ScCuSnS3 (space group P2_1/m), point defect Cd_{Cu}, 1-in-6 replacement
functional: r2SCAN
unit-cell parameter a: 3.879 Å
lattice constant b: 9.845 Å
lattice constant c: 6.726 Å
average of the 4 shortest interatomic distances from the doping site: 2.485 Å
change in average atomic volume: 2.674 %

In3S4 (space group I41/amd)
functional: PBEsol
unit-cell parameter a: 7.769 Å
lattice constant c: 11.00 Å

WMo3 (space group Fm-3m), Fe substituting for Mo (next to 4 Mo and 4 W), 8.33% Fe
functional: r2SCAN
unit-cell parameter a: 6.289 Å
average of the 8 shortest interatomic distances from the doping site: 2.720 Å
change in average atomic volume: -1.029 %

GdIrIn (space group P31m), point defect Ni_{Ir} (next to 6 Gd and 3 In), 1-in-9 replacement
functional: PBEsol
unit-cell parameter a: 7.418 Å
lattice constant c: 3.947 Å
average of the 9 shortest interatomic distances from the doping site: 2.927 Å
change in average atomic volume: -0.355 %

Ta4V2Si5 (space group C2/c), point defect Sb_{Si} (next to 3 Si, 5 Ta and 2 V), 1-in-20 replacement
functional: r2SCAN
unit-cell parameter a: 9.301 Å
lattice constant b: 16.46 Å
lattice constant c: 4.979 Å
average of the 10 shortest interatomic distances from the doping site: 2.747 Å
change in average atomic volume: 1.485 %

Ti4CrGa3 (space group I4/mmm), point defect Ta_{Ti}, 1-in-16 replacement
functional: r2SCAN
unit-cell parameter a: 4.195 Å
lattice constant c: 13.70 Å
average of the 14 shortest interatomic distances from the doping site: 2.902 Å
change in average atomic volume: 0.380 %

Ca5PdGa2 (space group Fmmm), point defect Cd_{Ga}, 1-in-8 replacement
functional: PBEsol
remark: doubtful: the k-mesh, or the interpolation on it, may be too coarse
unit-cell parameter a: 10.58 Å
lattice constant b: 10.74 Å
lattice constant c: 15.34 Å

HgZn5Te6 (space group P3m1)
functional: r2SCAN
unit-cell parameter a: 4.372 Å
lattice constant c: 21.49 Å

ZrNi2Sn (space group Fm-3m)
functional: r2SCAN
unit-cell parameter a: 6.265 Å
mass density: 8.839 g/cm3
average nearest-neighbor distance: 2.713 Å
minimum atomic pair distance r_min: 2.713 Å
measured: a = 6.27 Å (MnCu2Al type (Heusler), X-ray powder diffraction), density 8.82 g/cm³ (MnCu2Al type (Heusler), X-ray density, X-ray powder diffraction)

HfB12 (space group Fm-3m), point defect C_{B}, 8.33% C doping
functional: r2SCAN
unit-cell parameter a: 7.327 Å
average of the 5 shortest interatomic distances from the doping site: 1.660 Å
change in average atomic volume: -1.942 %

Ta2Pt3S2Se8 (space group C2/m)
functional: r²SCAN+D3(BJ)
unit-cell parameter a: 22.23 Å
lattice constant b: 3.586 Å
lattice constant c: 8.368 Å
mass density: 8.505 g/cm3
average nearest-neighbor distance: 2.484 Å
lattice angle β of the conventional cell: 105.9 deg

AuI (space group Fddd)
functional: r²SCAN+rVV10
unit-cell parameter a: 8.915 Å
lattice constant b: 9.548 Å
lattice constant c: 12.85 Å

B20 PtAl (space group P2_13), point defect Sb_{Pt}, 1-in-16 replacement
functional: r2SCAN
unit-cell parameter a: 4.927 Å
average of the 7 shortest interatomic distances from the doping site: 2.828 Å
change in average atomic volume: 3.024 %

1T-PdSe2
functional: r²SCAN+D3(BJ)
unit-cell parameter a: 3.747 Å
lattice constant c: 4.881 Å
mass density: 7.397 g/cm3
average nearest-neighbor distance: 2.521 Å
mean spacing of neighbouring layers: 4.881 Å
measured: PdSe2 (distorted pyrite-type orthorhombic, Pbca): density 6.77 g/cm³

Ta9Ni2S6 (space group P-62m), Se substituting for S (4-fold site), 8.33% Se
functional: r2SCAN
unit-cell parameter a: 10.15 Å
lattice constant c: 3.390 Å
average of the 4 shortest interatomic distances from the doping site: 2.581 Å
change in average atomic volume: 0.384 %

Ti3NbGe8 (space group C222)
functional: r2SCAN
unit-cell parameter a: 8.630 Å
lattice constant b: 8.791 Å
lattice constant c: 5.027 Å